Calculated properties

When Br₆Rb₃Y [No. 148] is calculated with LAK, the mean electron effective mass is 0.47 m_e.